formula & case & theory & remark & result \\
\hline
reaction Ni(iPr-dad)2* → Ni(CH3CH(CH3)NCHCHNC(CH3)CH3)(iPr-dad)* + H* on Ni/Si-terminated NiSi(111) precovered with 1.3 N(CH3)2 per nm² & 1.54 nm² cell, iPr-dad: 1,4-diisopropyl-1,4-diazabutadiene & harmonic transition-state theory on optB88-vdW//rev-vdW-DF2 & the same calculation in rev-vdW-DF2 missed its lab check on clean surfaces' barriers; any barrier to entering the layer is left out; may be too fast, as any rise to the separated fragments isn't counted & log10 of the unblocked reaction probability per gas-surface encounter at 300 °C (no blocking by the layer) 0.0 \\
a-InGaO (In:Ga = 2:1) & 48 In atoms, defect-free quenched configuration #8 & DFT-r2SCAN & not checked against measurements; a learned potential made the glass & std dev of initial-state ΔBE(In 1s) over atomic sites 0.28 eV; lowest In 1s binding energy relative to the mean over In atoms (initial state) -0.51 eV; highest In 1s binding energy shift from the atoms' average in the initial-state approximation 0.62 eV \\
AlN & pair made of a boron-on-aluminum substitution and a scandium-on-aluminum substitution, charge -1, spin 1/2, about C1 symmetry, nucleus: Al with 4 N at 1.88 to 1.90 Å, 5.31 Å from the atom with the most spin & PBEsol on HSE06 geometries & - & Voronoi atomic spin population ρ 0.015 electrons \\
the gas-phase reaction CoHF → Co + HF & - & transition-state theory on CCSD(T)//PBE0-D3(BJ) & not checked against measurements; a large T1 diagnostic; the program warned about an electronic state & log10 of the high-pressure-limit unimolecular rate constant k∞ in s⁻¹ at 200 °C -12.1; log10 of the high-pressure-limit unimolecular rate constant k∞ in s⁻¹ at 300 °C -7.5; log10 of the high-pressure-limit unimolecular rate constant k∞ in s⁻¹ at 400 °C -4.4 \\